Computed values

We ran PBEsol+DMFT on Ti3Fe2Pd (P4/mmm, No. 123) and found that its largest lasting moment of a d shell in the paramagnet is 0.167 μB, its largest instantaneous moment of a d shell is 1.686 μB and its mass enhancement of the quasiparticles is 1.238. We ran PBEsol+DMFT on rhombohedral BiFeO3 and found that its largest lasting moment of a d shell in the paramagnet is 4.685 μB and its largest instantaneous moment of a d shell is 4.713 μB. We ran PBEsol+DMFT on V4Cr5 (I4/mmm, No. 139) and found that its largest lasting moment of a d shell in the paramagnet is 0.160 μB, its largest instantaneous moment of a d shell is 1.981 μB and its mass enhancement of the quasiparticles is 1.234. When MgTaNi2 (P4/mmm) is calculated with PBEsol+DMFT, the largest lasting moment of a d shell in the paramagnet is 0.049 μB, the largest instantaneous moment of a d shell is 1.015 μB and the mass enhancement of the quasiparticles is 1.161. We ran PBEsol+DMFT on a vanadium-for-molybdenum substitution (next to 1 Mo, 3 Ta and 4 W) in Ta2W3Mo4 (P-3m1, No. 164) (1-in-16 replacement) and found that its largest lasting moment of a d shell in the paramagnet is 0.120 μB and its largest instantaneous moment of a d shell is 1.804 μB. We ran PBEsol+DMFT on MnHfF6(10-10) (R-3, No. 148) (6.7 Å thick film) and found that its largest lasting moment of a d shell in the paramagnet is 4.924 μB and its largest instantaneous moment of a d shell is 4.931 μB. We ran PBEsol+DMFT on Mn2AlGa5 (C222, No. 21) and found that its largest lasting moment of a d shell in the paramagnet is 2.566 μB and its largest instantaneous moment of a d shell is 2.988 μB. We ran PBEsol+DMFT on N substituting for S (site 2 of 4) in TaNbW2S8 (P-6m2) (1 in 24) and found that its largest lasting moment of a d shell in the paramagnet is 0.229 μB and its largest instantaneous moment of a d shell is 1.688 μB. When NiMoO4(110) (Cmcm, No. 63) (9.4 Å thick film) is calculated with PBEsol+DMFT, the largest lasting moment of a d shell in the paramagnet is 1.797 μB and the largest instantaneous moment of a d shell is 1.859 μB. We ran PBEsol+DMFT on a neutral Zr vacancy in CuZrI6 (C2) (32-atom cell) and found that its largest lasting moment of a d shell in the paramagnet is 0.019 μB and its largest instantaneous moment of a d shell is 0.211 μB. We ran PBEsol+DMFT on a sheet of Zr3NbSe8 (R-3m) (1 layer) and found that its largest lasting moment of a d shell in the paramagnet is 0.301 μB, its largest instantaneous moment of a d shell is 1.707 μB and its mass enhancement of the quasiparticles is 1.136. We ran PBEsol+DMFT on Mn_Cr in VCr2AlB4 (Pmmm, No. 47) (1-in-8 replacement) and found that its largest lasting moment of a d shell in the paramagnet is 0.263 μB and its largest instantaneous moment of a d shell is 1.904 μB. We ran PBEsol+DMFT on the (110) surface of Mn2CoSb (F-43m) (6.3 Å film) and found that its largest lasting moment of a d shell in the paramagnet is 3.471 μB and its largest instantaneous moment of a d shell is 3.631 μB. We ran PBEsol+DMFT on Fe6CoGe (C2/m, No. 12) and found that its largest lasting moment of a d shell in the paramagnet is 2.235 μB and its largest instantaneous moment of a d shell is 2.557 μB. When CoPt4Cu5(001) (P-1, No. 2) (11.3 Å thick film) is calculated with PBEsol+DMFT, the largest lasting moment of a d shell in the paramagnet is 1.756 μB and the largest instantaneous moment of a d shell is 1.950 μB. When the (100) surface of Cu2Ge3O8 (C2/m) (4.8 Å film) is calculated with PBEsol+DMFT (remark: not the ground state), the largest lasting moment of a d shell in the paramagnet is 0.937 μB and the largest instantaneous moment of a d shell is 0.979 μB. When Fe5CoPt4 (Pmmm, No. 47) is calculated with PBEsol+DMFT, the largest lasting moment of a d shell in the paramagnet is 2.498 μB and the largest instantaneous moment of a d shell is 2.760 μB. We ran PBEsol+DMFT on Pt_Co (site 1 of 3) in Sc6IrCo5 (C2/m, No. 12) (1-in-15 replacement) and found that its largest lasting moment of a d shell in the paramagnet is 0.263 μB and its largest instantaneous moment of a d shell is 1.421 μB. We ran PBEsol+DMFT on CaMn2NAs (Cmcm) and found that its largest lasting moment of a d shell in the paramagnet is 4.347 μB and its largest instantaneous moment of a d shell is 4.422 μB. We ran PBEsol+DMFT on RhCo (I41/amd, No. 141) and found that its largest lasting moment of a d shell in the paramagnet is 0.732 μB, its largest instantaneous moment of a d shell is 1.655 μB and its mass enhancement of the quasiparticles is 1.919. We ran PBEsol+DMFT on O_i⁰ in CuPbAsO4 (P-1, No. 2) (supercell of 28 atoms) and found that its largest lasting moment of a d shell in the paramagnet is 0.842 μB and its largest instantaneous moment of a d shell is 0.947 μB. When ScNi2Sb (P63/mmc, No. 194) is calculated with PBEsol+DMFT, the largest lasting moment of a d shell in the paramagnet is 0.064 μB, the largest instantaneous moment of a d shell is 0.968 μB and the mass enhancement of the quasiparticles is 1.237. We ran PBEsol+DMFT on V_Ti⁰ (next to 7 Co and 7 Ti) in Ti4Co3 (R-3, No. 148) (supercell of 28 atoms) and found that its largest lasting moment of a d shell in the paramagnet is 0.523 μB and its largest instantaneous moment of a d shell is 1.739 μB. When the (110) surface of ScNi2Al (Fm-3m) (4.2 Å film) is calculated with PBEsol+DMFT, the largest lasting moment of a d shell in the paramagnet is 0.039 μB, the largest instantaneous moment of a d shell is 0.969 μB and the mass enhancement of the quasiparticles is 1.109.